DFT results

Task: estimate the r2SCAN result for tetragonal FePt2 (001) in I4_1/amd (5.7 Å slab) (remark: doubtful).
Answer: spin polarisation near the Fermi level -39.78 %